First-principles data

## clean (110) surface of GaAs, neutral Cd atom on Ga's site, 1.35 nm² cell
rev-vdW-DF2//r2SCAN+rVV10 results
remark: r2SCAN+rVV10 missed its lab check
ΔE_seg from layer 6 to the surface layer, negative when the atom prefers the surface layer: -0.27 eV
segregation energy from the sixth atomic layer to the second atomic layer, negative if favourable: -0.24 eV
segregation energy from the sixth atomic layer to the third atomic layer, negative if favourable: -0.02 eV
E_seg, 6th → 4th layer (negative if favorable): -0.01 eV

## clean AlSb(110), neutral Bi atom on Sb's site, 1.61 nm² cell
r2SCAN+rVV10 results
remark: this method missed its lab check
ΔE_seg from layer 6 to the surface layer, negative when the atom prefers the surface layer: -0.30 eV
segregation energy from the sixth atomic layer to the second atomic layer, negative if favourable: -0.03 eV
segregation energy from the sixth atomic layer to the third atomic layer, negative if favourable: -0.03 eV
E_seg, 6th → 4th layer (negative if favorable): 0.00 eV